DFT results

Q: What does DFT-LDA give for AgCuNiIn (F-43m)?
A: The heat of formation is 0.04 eV/atom.